Calculations on O1-lithium titanium disulfide with DFT (PBE) yield a shear modulus of 48 GPa and a Young's modulus of 116 GPa.
Calculations on orthorhombic chromium boride Cr3B4 (Immm) with DFT (r2SCAN) yield a shear modulus of 207 GPa and a Young's modulus of 481 GPa.
With DFT (r2SCAN), we obtain for monoclinic intermetallic Ta6Ni7Ir2Pt5 (C2/m) a shear modulus of 96 GPa and a Young's modulus of 256 GPa.
With DFT (r2SCAN), we obtain for tetragonal barium cyanamide a shear modulus of 30 GPa and a Young's modulus of 77 GPa.
Calculations on EuSc4S5 (R-3m) with DFT (r2SCAN) yield a shear modulus of 56 GPa and a Young's modulus of 139 GPa.
With r²SCAN+rVV10, we obtain for BaV2O6 (C2/m) a shear modulus of 44 GPa and a Young's modulus of 112 GPa.
With r²SCAN+rVV10, we obtain for monoclinic Sb2O3 (antimony trioxide) (C2/m) a shear modulus of 14 GPa and a Young's modulus of 36 GPa.
Calculations on tetragonal osmium beryllium silicide OsBeSi (I4mm) with DFT (r2SCAN) yield a shear modulus of 208 GPa and a Young's modulus of 491 GPa.